Calculated properties

PBEsol0 gives Bi substituting for Mg in KMgAs (space group Pmmn) (under -3% of biaxial strain in the (100) plane (on the ordered crystal's own axes), 1 in 8) a calculated largest energy gap near the Fermi level of 1.151 eV and a calculated occupied-unoccupied gap of 0.000 eV.
RPBE predicts that Pb15SbS16 (space group R3m) has a calculated largest energy gap near the Fermi level of 0.289 eV and a calculated occupied-unoccupied gap of 0.000 eV.